According to r2SCAN, CaMgW2O8 (I-4) (remark: doubtful: the cell is unstable against strain in DFT) has a B0 of 94 GPa.
According to MACE-MPA-0 (machine-learned potential), Si4CSn3 (Cm) has a B0 of 53 GPa.
At the PBEsol level, Ni2Co5 (C2/m) shows a B0 of 240 GPa.
At the HSE06 level, zinc-blende CdS (F-43m) shows a B0 of 59 GPa. Experimentally, CdS (wurtzite, P63mc) has a bulk modulus of 62 GPa (298 K).
According to PBEsol, Ca2SiTe3Se (Amm2) has a B0 of 32 GPa.
At the EAM (force field) level, Ni3Pd2Co2 (Imm2) shows a B0 of 159 GPa.
According to r2SCAN+D3(BJ), BiSb3S2Se4 (Pm) has a B0 of 25 GPa.
According to MACE-MPA-0+D3(BJ) (machine-learned potential), Hg4Cd2Se3S3 (P1) has a B0 of 50 GPa.
According to PBEsol, ordered RbCl0.2I0.8 (Immm) has a B0 of 12 GPa.
At the SevenNet-0 (machine-learned potential) level, Pb2SeO4F2 (C2/c) shows a B0 of 47 GPa.
According to SevenNet-0 (machine-learned potential), ScAlInGaO6 (R3) has a B0 of 184 GPa.
According to HSE12, BiSr4Li4Sb3 (I4mm) has a B0 of 35 GPa.